First-principles data

| compound | space group | functional | remark | energy relative to the P1 phase [meV atom⁻¹] |
|---|---|---|---|---|
| SeTeZr | P3m1, no. 156 | MS2 | doubtful: it includes the strain energy of another functional's geometry | -5.95 |
| AlSe2 | P63/mmc, no. 194 | PBEsol+D3(BJ) | doubtful: it includes the strain energy of another functional's geometry | 100.8 |